HSE06 on r2SCAN geometries predicts that an O atom (bonded to 2 In and 2 Zn; 3.83 Å from the defect) at an O vacancy (charge 0; the missing O was bonded to 1 In, 1 Ga and 1 Zn; nearest metals Ga at 1.6 Å, In at 2.4 Å, Zn at 2.5 Å, Zn at 2.8 Å and In at 3.0 Å) in amorphous phase of InGaZnO<sub>4</sub> (270 K/ps quench) (remark: such values missed their lab check; a learned potential made the glass; it may ionize in a larger cell) has a NQCC C_Q for ¹⁷O of 2.62 MHz.